DFT results

When In$_2$Al$_2$GeTe$_4$ (space group C2) is calculated with hybrid DFT (HSE06), the calculated band gap is 1.94 eV.
When Sr$_3$Ga$_2$Ge$_4$ (space group P31m) is calculated with DFT (r2SCAN), the calculated band gap is 0.00 eV.
When InCrO$_3$ (space group R$\bar{3}$) is calculated with hybrid DFT (HSE06), the calculated band gap is 3.76 eV.
When BeInAsTe (space group R3m) is calculated with hybrid DFT (HSE06), the calculated band gap is 0.60 eV.